Computed values

crystal	system	method	remark	result
a shorted capacitor of wurtzite Al0.67Sc0.33N (0001) between N-ended TiN(111) electrodes	8 cation planes thick, ordered alloy with zigzag chains of the rarer cation, rock-salt TiN strained to fit the film, abrupt single-domain model, at the interface that the polarization points toward	r²SCAN+rVV10	not checked against measurements; the electrode is strained by up to 5.6%	vertical distance between the outermost film cations and the electrode's surface plane 1.95 Å; electrode rumpling (first atomic layer) 0.04 Å; Bader charge summed over the near half of the electrode, per interface area -5.64 e/nm²; ⟨q_Bader⟩ of the film's outermost N atoms -2.19 e; maximum protrusion of film nitrogen beyond the film's outermost cations -0.55 Å
zero-bias junction of FE Hf0.5Zr0.5O2(001) (Pca2_1) with N-terminated MoN(0001) on both sides	8 cation planes thick, ordered alloy, NiAs-type MoN strained to fit the film, abrupt single-domain model, polarization counted from cubic fluorite, at the interface that the polarization points toward	r²SCAN+rVV10	not checked against measurements; the electrode is strained by up to 8.1%; an electrode reconstructed	vertical distance between the outermost film cations and the electrode's surface plane 1.90 Å; electrode rumpling (first atomic layer) 0.13 Å; Bader charge summed over the near half of the electrode, per interface area -4.51 e/nm²; ⟨q_Bader⟩ of the film's outermost O atoms -1.05 e; maximum protrusion of film oxygen beyond the film's outermost cations 0.54 Å
orthorhombic (Pca2_1) Hf0.5Zr0.5O2(111) ferroelectric capacitor with Ru(0001) electrodes at zero bias	6 cation planes thick, ordered alloy, hcp Ru strained to fit the film, abrupt single-domain model, polarization counted from cubic fluorite, with 1/2 O removed and 1/2 N added for each outermost cation at its top interface, polarized toward the top interface, at the interface that the polarization points away from	r²SCAN+rVV10	not checked against measurements	vertical distance between the outermost film cations and the electrode's surface plane 2.87 Å; electrode rumpling (first atomic layer) 0.14 Å; Bader charge summed over the near half of the electrode, per interface area 1.20 e/nm²; ⟨q_Bader⟩ of the film's outermost O atoms -1.24 e; maximum protrusion of film oxygen beyond the film's outermost cations 0.96 Å
Co(0001)/w-AlN(0001)/Co(0001) junction in short circuit	8 cation planes thick, hcp Co strained to fit the film, abrupt single-domain model, at the interface that the polarization points away from	r²SCAN+rVV10	not checked against measurements; an electrode reconstructed	vertical distance between the outermost film cations and the electrode's surface plane 2.51 Å; electrode rumpling (first atomic layer) 0.20 Å; Bader charge summed over the near half of the electrode, per interface area 3.44 e/nm²; mean magnetic moment in the electrode's first plane 1.83 μB; ⟨q_Bader⟩ of the film's outermost N atoms -2.12 e; maximum protrusion of film nitrogen beyond the film's outermost cations 0.70 Å
wurtzite-phase AlN(0001) layer between two rhodium (001) contacts held at the same potential	8 cation planes thick, fcc Rh strained to fit the film, abrupt single-domain model, at the interface that the polarization points away from	r²SCAN+rVV10	not checked against measurements	vertical distance between the outermost film cations and the electrode's surface plane 2.55 Å; electrode rumpling (first atomic layer) 0.03 Å; Bader charge summed over the near half of the electrode, per interface area 2.14 e/nm²; ⟨q_Bader⟩ of the film's outermost N atoms -2.02 e; maximum protrusion of film nitrogen beyond the film's outermost cations 0.64 Å
orthorhombic (Pca2_1) Hf0.5Zr0.5O2(001) ferroelectric capacitor with Mo(110) electrodes at zero bias	8 cation planes thick, ordered alloy, bcc Mo strained to fit the film, abrupt single-domain model, polarization counted from cubic fluorite, with 1 O added for each outermost cation at its top interface, polarized toward the top interface, at the interface that the polarization points away from	r²SCAN+rVV10	not checked against measurements	vertical distance between the outermost film cations and the electrode's surface plane 2.79 Å; electrode rumpling (first atomic layer) 0.29 Å; Bader charge summed over the near half of the electrode, per interface area 3.02 e/nm²; ⟨q_Bader⟩ of the film's outermost O atoms -1.24 e; maximum protrusion of film oxygen beyond the film's outermost cations 1.48 Å
SrRuO3(001)/wz-Al0.67Sc0.33N(0001)/SrRuO3(001) heterostructure in short circuit with SrO electrode termination at both interfaces	8 cation planes thick, ordered alloy with zigzag chains of the rarer cation, cubic perovskite SrRuO3 strained to fit the film, abrupt single-domain model, polarity named as it started, at the interface that the polarization points toward	r²SCAN+rVV10	not checked against measurements; the electrode is strained by up to 6.2%; the film didn't stay uniform, so its phase and any polarization are only the starting ones; an electrode reconstructed	vertical distance between the outermost film cations and the electrode's surface plane 2.43 Å; electrode rumpling (first atomic layer) 0.86 Å; Bader charge summed over the near half of the electrode, per interface area -2.82 e/nm²; ⟨q_Bader⟩ of the film's outermost N atoms -2.23 e; maximum protrusion of film nitrogen beyond the film's outermost cations 0.09 Å
shorted Al0.67Sc0.33N thin-film capacitor (wurtzite structure, (0001) orientation) with WN(0001) electrodes terminated by tungsten	8 cation planes thick, ordered alloy with zigzag chains of the rarer cation, NiAs-type WN strained to fit the film, abrupt single-domain model, at the interface that the polarization points away from	r²SCAN+rVV10	not checked against measurements	vertical distance between the outermost film cations and the electrode's surface plane 2.47 Å; electrode rumpling (first atomic layer) 0.07 Å; Bader charge summed over the near half of the electrode, per interface area 3.58 e/nm²; ⟨q_Bader⟩ of the film's outermost N atoms -2.00 e; maximum protrusion of film nitrogen beyond the film's outermost cations 0.88 Å
short-circuited TiN(111)/AlN(0001)/TiN(111) capacitor with a wurtzite film and Ti-terminated electrodes	16 cation planes thick, rock-salt TiN strained to fit the film, abrupt single-domain model, at the interface that the polarization points toward	r²SCAN+rVV10	not checked against measurements; the film reconstructed here	vertical distance between the outermost film cations and the electrode's surface plane 2.26 Å; electrode rumpling (first atomic layer) 0.00 Å; Bader charge summed over the near half of the electrode, per interface area 4.59 e/nm²; ⟨q_Bader⟩ of the film's outermost N atoms -2.41 e; maximum protrusion of film nitrogen beyond the film's outermost cations -0.63 Å
a shorted capacitor of tetragonal (P4mm) BaTiO3 (001) between RuO2-ended SrRuO3(001) electrodes	17 cation planes thick, ending in BaO, cubic perovskite SrRuO3 strained to fit the film, abrupt single-domain model, with La in place of all the outermost cations at its top interface, polarized away from the top interface, reached by spontaneous reversal from the opposite polarity, at the interface that the polarization points toward	r²SCAN+rVV10	not checked against measurements	vertical distance between the outermost film cations and the electrode's surface plane 1.95 Å; electrode rumpling (first atomic layer) 0.02 Å; Bader charge summed over the near half of the electrode, per interface area -2.28 e/nm²; ⟨q_Bader⟩ of the film's outermost O atoms -1.19 e; maximum protrusion of film oxygen beyond the film's outermost cations -0.14 Å
zero-bias junction of FE HfO2(001) (Pca2_1) with N-terminated ZrN(111) on both sides	8 cation planes thick, rock-salt ZrN strained to fit the film, abrupt single-domain model, polarization counted from cubic fluorite, at the interface that the polarization points away from	r²SCAN+rVV10	not checked against measurements; the electrode is strained by up to 6.9%; an electrode reconstructed; the film reconstructed here	vertical distance between the outermost film cations and the electrode's surface plane 3.90 Å; electrode rumpling (first atomic layer) 0.09 Å; Bader charge summed over the near half of the electrode, per interface area 3.15 e/nm²; ⟨q_Bader⟩ of the film's outermost O atoms -1.31 e; maximum protrusion of film oxygen beyond the film's outermost cations 1.25 Å
MFM capacitor of tetragonal (P4mm) BaTiO3 (001) with its TiC(001) top and bottom electrodes shorted	17 cation planes thick, ending in TiO2, rock-salt TiC strained to fit the film, abrupt single-domain model, at the interface that the polarization points away from	r²SCAN+rVV10	not checked against measurements; the electrode is strained by up to 8.2%	vertical distance between the outermost film cations and the electrode's surface plane 2.24 Å; electrode rumpling (first atomic layer) 0.20 Å; Bader charge summed over the near half of the electrode, per interface area 1.81 e/nm²; ⟨q_Bader⟩ of the film's outermost O atoms -1.27 e; maximum protrusion of film oxygen beyond the film's outermost cations 0.12 Å